Computed values

HSE06 predicts that B on Mg's site next to interstitial H in MgO in Fm-3m has a transition level (0/2+) above Ev of 3.32 eV and a transition level (0/2+) below Ec of 3.22 eV.

HSE06 gives substitutional F on the Se site in monoclinic CuBSeS in Cc, no. 9 a donor level (0/+) above Ev of 1.36 eV, a donor level (0/+) below Ec of 1.02 eV, an acceptor level (-/0) above Ev of 1.67 eV and an acceptor level (-/0) below Ec of 0.70 eV.

HSE06 gives substitutional Si on the Te site in α-germanium(II) telluride in R3m, no. 160 (remark: further charges may be stable) an acceptor level (-/0) above Ev of 0.00 eV, an acceptor level (-/0) below Ec of 0.73 eV, a double acceptor level (2-/-) above Ev of 0.00 eV and a double acceptor level (2-/-) below Ec of 0.73 eV.

r2SCAN with HSE06 band edges predicts that substitutional vanadium on the Zn site in monoclinic La2ZnTiO6 (lanthanum zinc titanate) in P21/c, no. 14 (remark: further charges may be stable) has a triple donor level (2+/3+) above Ev of 1.99 eV, a triple donor level (2+/3+) below Ec of 2.70 eV, a double donor level (+/2+) above Ev of 2.63 eV, a double donor level (+/2+) below Ec of 2.06 eV, a donor level (0/+) above Ev of 3.21 eV and a donor level (0/+) below Ec of 1.48 eV.

DD-RSH-CAM predicts that antisite Se on the Zn sublattice in monoclinic Zn3SeS2 in Cc, no. 9 (at (0.02, 0.41, 0.01), Wyckoff 4a) has a double donor level (+/2+) above Ev of 0.54 eV, a double donor level (+/2+) below Ec of 3.11 eV, a donor level (0/+) above Ev of 1.18 eV, a donor level (0/+) below Ec of 2.47 eV, an acceptor level (-/0) above Ev of 2.44 eV and an acceptor level (-/0) below Ec of 1.21 eV.

HSE06 predicts that interstitial H in GaSe in C2/m has a transition level (-/+) above Ev of 1.45 eV and a transition level (-/+) below Ec of 0.71 eV.

r²SCAN predicts that a vacant W site complexed with substitutional Re on the W site in 2H-tungsten(IV) selenide has an acceptor level (-/0) above Ev of 0.32 eV and a double acceptor level (2-/-) above Ev of 0.78 eV.

HSE06 predicts that Sb on Sn's site in MgSnP2 in I-42d has a donor level (0/+) above Ev of 1.64 eV, a donor level (0/+) below Ec of 0.46 eV, an acceptor level (-/0) above Ev of 2.00 eV and an acceptor level (-/0) below Ec of 0.09 eV.

r2SCAN+rVV10 with HSE06 band edges gives substitutional N on the Te site in monoclinic Be2MgTe3 in Cc, no. 9 (at (0.36, 0.4, 0.1), Wyckoff 4a) an acceptor level (-/0) above Ev of 0.09 eV and an acceptor level (-/0) below Ec of 2.67 eV.

PBE0 predicts that a H interstitial defect complexed with substitutional Be on the Ga site in β-gallium sesquioxide has a donor level (0/+) above Ev of 0.94 eV.

r²SCAN gives a Li interstitial defect complexed with substitutional Ba on the Hf site in m-hafnium(IV) oxide (remark: the host may rearrange around Ba_Hf–Li_i(+1)) a transition level (-/+) above Ev of 0.62 eV.

r2SCAN with HSE06 band edges gives substitutional La on the Ba site in trigonal Cu2BaGeS4 in P3121, no. 152 a transition level (-/+) above Ev of 2.00 eV and a transition level (-/+) below Ec of 0.39 eV.

DD-RSH-CAM predicts that antisite S on the F sublattice in tetragonal La2SrS2F4 in I4/mmm, no. 139 has a transition level (-/+) above Ev of 1.72 eV and a transition level (-/+) below Ec of 1.82 eV.

r2SCAN+rVV10 with HSE06 band edges gives a H interstitial defect in orthorhombic CuP2Se in Pbca, no. 61 a transition level (-/+) above Ev of 0.71 eV and a transition level (-/+) below Ec of 0.75 eV.

HSE06 predicts that S on F's site in BaSb2F12 in P-1 (site 2i at 0.24 0.4 0.55) (remark: further charges may be stable) has an acceptor level (-/0) above Ev of 5.87 eV and an acceptor level (-/0) below Ec of 1.52 eV.

DD-RSH-CAM predicts that Ta on W's site in 3R-WS2 in R3m has an acceptor level (-/0) above Ev of 0.09 eV and an acceptor level (-/0) below Ec of 1.54 eV.